DFT (r2SCAN) gives GeSe3Sr2 in P-3m1 an average electron effective mass of 0.28 m₀.
hybrid DFT (HSE06) gives hcp Ru in P63/mmc (-1% uniaxial strain along [1-100]) a mean density of states in a window of roughly ±0.2 eV centred on EF of 0.619 states/eV per atom, an average vF of 8.295 10⁵ m/s, an energy relative to the unstrained structure of 2.547 meV/atom and a uniaxial stress σ (positive in tension) of -6.245 GPa.
DFT-PBEsol gives Ge2Si3Sn3 in Cm a mean density of states in a window of roughly ±0.4 eV centred on EF of 0.088 states/eV per atom, a highest phonon frequency at q = 0 for the cell used in the calculation of 357.0 cm-1 and a mixing enthalpy with respect to C2/m Si3Ge and C2/m Sn3Ge of 86.19 meV/atom.
DFT (r2SCAN) gives the indium bismuth sulfide InBiS2 in R3m a hole effective mass (harmonic mean over directions) of 1.081 m₀, a modulus of rigidity (Hill average) of 12.32 GPa, a Young's modulus (Voigt–Reuss–Hill average) of 31.53 GPa, an elastic stiffness constant C11 of 60.57 GPa and an elastic stiffness constant C12 of 22.57 GPa.
DFT-PBEsol predicts that CGe3HfNbSi2 in Cm has a mean density of states in a window of roughly ±0.2 eV centred on EF of 0.388 states/eV per atom.
BEEF-vdW gives D022 Pt3V in I4/mmm a mean density of states in a window of roughly ±0.2 eV centred on EF of 0.934 states/eV per atom, an average vF of 3.088 10⁵ m/s, a DOS spin polarization near EF of 36.33 % and a largest atomic spin magnetic moment of 0.815 Bohr magnetons. When Pt3V (phase not stated) is measured, the ordered moment is 1 μB (for V, 1.7 K, atomically ordered).
DFT-PBEsol gives Sn4Ge3Si3 in R3m an average volume per atom of 26.4 Å^3/atom.
BLYP gives hexagonal close-packed lutetium (remark: without LO-TO splitting) a top zone-centre optical mode of 111 cm-1.
SCAN+rVV10 gives MgHfPd2 in Fm-3m an average volume per atom of 16.4 Å^3/atom.
v2-sregTM gives the gadolinium potassium sodium sulfide Gd3KNa2S6 in C2/m a total magnetic moment per atom of 1.75 Bohr magnetons per atom.
DFT (r2SCAN) gives intermetallic Ag2ZnGa in I-4m2 a density of 8.976 g/cm³, an avg. NN distance rNN of 2.841 Å, a lattice parameter along the a axis of 4.020 Å, a c-axis lattice parameter of 8.030 Å and an average distance from the Ga site to its 12 nearest neighbors of 2.842 Å.
DFT-PBEsol predicts that the titanium lead germanide Ti8PbGe3 in Imm2 (at 7.5 GPa) has an average volume per atom of 15.3 Å^3/atom.
Stillinger-Weber (force field) gives the cadmium zinc telluride Cd6ZnTe7 in R3m (remark: without LO-TO splitting) a top zone-centre optical mode of 259 cm-1.
optPBE-vdW predicts that the yttrium scandium indium nitride YSc2InN4 in Pmm2 (-1% biaxial strain in the (010) plane) has an average volume per atom of 12.7 Å^3/atom.
PET-OMat-S (machine-learned potential) predicts that intermetallic Hf2MoIn in P4/mmm (at 6 GPa) (remark: without LO-TO splitting) has a top zone-centre optical mode of 199 cm-1.
DFT (r2SCAN) gives N2Si in Pa-3 (+2% uniaxial strain along [111]) a lowest ω_opt(Γ) (< 0 if imaginary) of 412.6 cm-1, an average ε∞ of 5.257, a zero-frequency electronic refractive index (directional average) of 2.293 and an extraordinary minus ordinary refractive index of 0.028.
DFT-PBEsol predicts that the hafnium titanium oxide Hf2Ti2O in P4/mmm has an elastic stiffness constant C33 of 271.0 GPa, an elastic stiffness constant C44 of 93.49 GPa, a polycrystalline Poisson's ratio ν (Hill average) of 0.282, an isotropic aggregate VP of 5.042 km s⁻¹, a vt (polycrystal) of 2.780 km s⁻¹ and a Debye temperature ΘD from the average sound velocity of 368.9 K.
DFT (r2SCAN) gives the gallium aluminum nitride Ga3AlN4 in I-42m (-4.5% uniaxial strain along [001]) (remark: without LO-TO splitting) a top zone-centre optical mode of 726 cm-1.
OFR2 predicts that RbCdSbCl6 in P312 has an average volume per atom of 31.4 Å^3/atom.
r²SCAN+rVV10 predicts that Ge3Te in P4/mmm has a computed bandgap energy of 0.00 eV.
DFT (r2SCAN) gives intermetallic Mg2Nb2Ti in I4/mmm (on the lattice of Mg2Hf2Ti) a mean density of states in a window of roughly ±0.2 eV centred on EF of 1.296 states/eV per atom.
DFT (r2SCAN) gives Ta2WMo in Fm-3m a mean density of states in a window of roughly ±0.2 eV centred on EF of 0.714 states/eV per atom and an average vF of 6.775 10⁵ m/s.
DFT-PBEsol gives intermetallic TaFe2Rh in I4/mmm a total magnetic moment per atom of 1.06 Bohr magnetons per atom.
r²SCAN+rVV10 predicts that Sc4AsSe3 in Cmmm has an average volume per atom of 20.2 Å^3/atom.